## BaMg2Te2S (space group Imm2)
DFT (r2SCAN) results
volume: 29.7 Å³ per atom

## WV2SiGe5 (space group #1)
MACE-MPA-0 (machine-learned potential) results
volume: 14.5 Å³ per atom

## Y2CSe (space group #166)
hybrid DFT (HSE06) results
volume: 20.1 Å³ per atom

## TaRhCuNi3 intermetallic (space group #160)
DFT (r2SCAN) results
volume: 12.1 Å³ per atom